{"formula": "Fm-3m Al(100) on P63/mmc SrAgP(10-12)", "xc": "r2SCAN+rVV10", "minimum distance across the interface d_min [Å]": 2.44, "interface dipole [eV]": 1.12}